DFT results

W on Ga's site near the interface of amorphous HfO2 on amorphous InGa3Zn2O8, 5.8 Å into the amorphous InGa3Zn2O8 from interface 1 by HISS (remark: one site in one model; shallow levels aren't counted; includes a wider rearrangement of the stack) => preferred charge state for a Fermi level at the valence band top of amorphous InGa3Zn2O8 3 e, equilibrium defect charge in the n-type limit, E_F = E_C of amorphous InGa3Zn2O8 2 e
an O vacancy with added 2 H near the interface of amorphous Al2O3 on amorphous InGa3Zn2O8, 0.3 Å into the amorphous InGa3Zn2O8 from interface 1 by TASK (remark: one site in one model; shallow levels aren't counted; the passivant doesn't stay bonded at the defect; a nearby site is lower; a lower state of another sort isn't counted; includes a wider rearrangement of the stack; its depth differs with its charge) => preferred charge state for a Fermi level at the valence band top of amorphous InGa3Zn2O8 4 e, equilibrium defect charge in the n-type limit, E_F = E_C of amorphous InGa3Zn2O8 0.00 e